Sc$_2$TiVO$_6$ [No. 146] / DFT-PBEsol (remark: not the ground state) / net moment: 0.30 μB/atom
C$_{10}$HgMn$_2$O$_{10}$ [No. 2], +4.5% biaxial strain in the (010) plane, other dimensions held / RS-DDH / theoretical band gap: 5.12 eV
Y3N2 [R-3m] / DFT (LDA) / density of states within about 0.2 eV of the Fermi level: 0.653 states/eV per atom
LaCo2SiN [Cmcm], on the lattice of LaMn2SiN / DFT (r2SCAN) / reflectance at 589 nm: 49.66 % / refractive index at 589 nm: 2.382 / extinction coefficient at 589 nm: 2.737 / refractive index at 193 nm: 1.663 / extinction coefficient at 193 nm: 1.601
MgIn$_2$HfO$_6$ [No. 148], -1.5% uniaxial strain along [1-100], other dimensions held / DFT (r2SCAN) (remark: doubtful) / hole mass (harmonic mean over directions): 1.605 m_e
C$_6$FI$_2$N$_3$O$_6$ [No. 5], +2% uniaxial strain along [001] / B1WC / theoretical smallest direct gap: 3.274 eV
β-acetonitrile (methyl cyanide) [No. 36], at 1 GPa / GW (G0W0 from PBEsol) / theoretical band gap: 10.14 eV
Zn$_2$Co$_2$CuO$_5$ [No. 38] / DFT (r2SCAN) / density: 6.392 g/cm³ / mean distance to the nearest neighbour: 1.944 Å / lattice constant a: 2.865 Å / lattice constant b: 3.847 Å / lattice constant c: 18.49 Å / mean distance from the Zn site to its 8 nearest neighbours: 2.345 Å
Cu6Ge [R-3m], at 6 GPa / DFT (r2SCAN) / density of states within about 0.2 eV of the Fermi level: 0.267 states/eV per atom
Fe$_6$GaTl [No. 123], -0.75% biaxial strain in the (001) plane / DFT (LDA) / density of states within about 0.2 eV of the Fermi level: 0.572 states/eV per atom / spin polarisation near the Fermi level: -11.88 % / largest spin moment on one atom: 2.353 μB / magnetocrystalline anisotropy (positive for an easy axis): 0.051 meV/atom / magnetocrystalline anisotropy per volume (positive for an easy axis): 0.678 MJ/m³ / orbital moment of the most magnetic element: 0.070 μB
Rh$_3$Au [No. 65], on the lattice of Pt3Au / LAK / density of states within about 0.2 eV of the Fermi level: 1.737 states/eV per atom / mean Fermi velocity: 3.012 10⁵ m/s
RhCo [No. 12] / vdW-DF-cx / theoretical band gap: 0.00 eV
MnFe$_9$CoPt [No. 139], I4/mmm order with 0% unlike pairs / DFT (r2SCAN) / net moment: 2.54 μB/atom
TlRbLi$_2$Te$_2$ [No. 99] / DFT-PBEsol / theoretical smallest direct gap: 1.635 eV
PdPtB [No. 10] / DFT (r2SCAN) / density of states within about 0.2 eV of the Fermi level: 0.241 states/eV per atom
K$_2$ZrTiO$_6$ [No. 8], +0.8% uniaxial strain along [100] / DD-r2SCANH / theoretical smallest direct gap: 5.104 eV